Computed values

formula & space group & system & theory & remark & result \\
\hline
CuSb2PtO6 & R3 & - & GGA-PBEsol & - & calculated band gap 0.00 eV \\
ScMnGe & P4/nmm & - & MS-PBEl & - & net moment 0.77 μB per atom \\
Ta-Cu compound Ta$_{5}$Cu & P4/mmm, tetragonal & - & BEEF-vdW & - & calculated band gap 0.00 eV \\
lanthanum tantalum oxide (LaTaO$_{4}$) & Pbca, orthorhombic & +2.4% equibiaxial strain in (001), other strain components zero & DD-r2SCANH & - & calculated smallest direct gap 5.324 eV \\
IrYF6 & R-3 & - & r²SCAN & doubtful: it relaxed to a cell whose proportions differ from the given one's by over 8% & bulk modulus 21 GPa \\
Mo2TiS6 & P-31m & on the lattice of Hf2TiS6 & HSE & - & largest spin moment on one atom 0.374 μB \\
lead cadmium zinc selenide (Pb$_{2}$CdZnSe$_{4}$) & Pmmm, orthorhombic & - & LDA & - & density of states within about 0.2 eV of the Fermi level 0.217 states/eV per atom \\
bismuth niobium telluride (BiNb$_{2}$Te$_{3}$) & P$\bar{3}$m1, trigonal & - & LDA & - & density of states within about 0.4 eV of the Fermi level 0.867 states/eV per atom \\
O$_{4}$PtSe & Cmcm, orthorhombic & at 7.5 GPa & LDA & - & volume 10.6 Å³ per atom \\
In8As7Sb & R3 & +3% uniaxial strain along [11-20] & GGA-PBEsol & - & lattice constant c 12.83 Å; density 6.099 g/cm³; mean distance to the nearest neighbour 2.650 Å; shortest distance from In to its first shell of neighbours 2.630 Å; longest distance from In to its first shell of neighbours 2.877 Å; mean transverse strain -0.813 % \\
iron manganese nickel germanide (Fe$_{2}$MnNiGe$_{8}$) & Immm, orthorhombic & - & GGA-PBEsol & - & calculated band gap 0.00 eV \\
CaMgSi2P4 & I-4 & - & r²SCAN & - & mean electron mass 0.38 electron masses \\